First-principles data

gaseous In(acac)3, from the crystal with space group P21/c, 4 formula units per primitive cell, hypothetical packing copied from the Cr analogue; rev-vdW-DF2; lowest harmonic vibrational frequency 7 cm-1